DFT results

- ZrTi3N4 (space group Cmmm), O substituting for N (next to 5 Ti and 1 Zr), 1 in 16: rSCAN (remark: doubtful: it includes the strain energy of another functional's geometry) substitutional energy -1.77 eV
- orthorhombic Ni9PtFeMn (space group Amm2): DFT-PBEsol net spin moment 0.96 μ_B/atom
- KHg2 (space group Imma): DFT-r2SCAN electronic density of states near the Fermi level (within about 0.2 eV) 0.505 states/eV per atom
- monoclinic W2MoS6 (space group Cm), free-standing 2D crystal, 1 layer: DFT (LDA) electron affinity (EA) 4.37 eV
- monoclinic zinc metagermanate (space group Cm): DFT-PBE (remark: doubtful: it includes the strain energy of another functional's geometry) E_form -1.40 eV atom⁻¹
- wurtzite BeO (space group P63mc), (11-20) surface, 13.5 Å film: SCAN (remark: doubtful: it includes the strain energy of another functional's geometry) surface formation energy 1.63 J/m2
- orthorhombic PdK2Br3Cl (space group Amm2): DFT-HSE06 calculated bandgap 2.55 eV
- rhombohedral SnSrF4 (space group R-3m), fluorine-site oxygen (next to 3 Sn and 1 Sr), 1 in 16: SevenNet-0 (machine-learned potential) substitutional energy 1.59 eV
- monoclinic Ni4Pd (space group C2/m): DFT-PBEsol cell volume per atom 11.3 A^3/atom
- HgCd2STe2 (space group P3m1), Bi substituting for Te (next to 1 Cd and 3 Hg), 1 in 8: DFT-PBE (remark: doubtful: the moment doesn't fit the electron count, so bands are partly filled on this k-mesh) calculated HOMO-LUMO gap 0.000 eV
- orthorhombic AlGaMn2 (space group Pmmm), (110) surface plane, 8.7 Å film: DFT-PBE (remark: doubtful) near-E_F spin polarization -46.30 %
- ZrNbCN (space group R3m): DFT (LDA) electronic density of states near the Fermi level (within about 0.4 eV) 0.327 states/eV per atom